crystal	space group	functional	ε$_1$ at 633 nm	ε$_2$ at 633 nm
tetragonal Al$_2$Sc$_2$Y	P4/mbm, #127	r2SCAN	-3.0	11
monoclinic Ga$_4$Mg$_2$Sr$_3$	C2/m, #12	r2SCAN	0.69	21
orthorhombic Ca$_2$GaGe	Amm2, #38	r2SCAN	9.3	21
ScZr4Zn	P4/mmm	r2SCAN	-1.3	22
Mg6Cu2Ag	Immm	r2SCAN	-25	13
orthorhombic P$_5$Ta$_2$	Pnma, #62	r2SCAN	16	14
Nb12MoSn3	Pmmm	r2SCAN	-6.2	28
Y2Ir2Si2C	C2/m	r2SCAN	2.0	11
monoclinic Al$_2$Cu$_4$Sr$_3$	C2/m, #12	r2SCAN	-11	11
monoclinic Cu$_2$SSe$_3$	Pm, #6	r2SCAN	2.9	4.0
monoclinic Ag$_4$La$_3$Sn$_2$	C2/m, #12	r2SCAN	-1.1	17
MnPd2Zn	I4/mmm	r2SCAN	-4.4	28
tetragonal Al$_3$AuY$_4$	P4/mmm, #123	r2SCAN	-3.2	26
orthorhombic Ga$_3$Ni$_5$	Pbam, #55	r2SCAN	-9.1	18
tetragonal MgPt$_9$Sn$_2$	P4/mmm, #123	r2SCAN	7.7	41
tetragonal Ag$_{12}$GaMg$_3$	P4/mmm, #123	r2SCAN	-15	3.7